Task: estimate the DFT-HSE06 result for Pd8In (I4/mmm).
Answer: formation enthalpy -0.3 eV/atom